NaCl-type MgO with 3 Be substituted for Mg per 16 formula units, lowest arrangement found, stress-free, space group Cm, pseudocubic axes a ≤ b ≤ c by GGA-PBEsol (remark: not checked against measurements; includes local shifts around the defects) => mean Mg polar displacement ⟨u_a⟩ 0.024 angstrom, average polar shift of Mg in the b direction 0.058 angstrom, mean Mg polar displacement along the c axis 0.058 angstrom, formal-charge ionic polarization 31.6 μC/cm2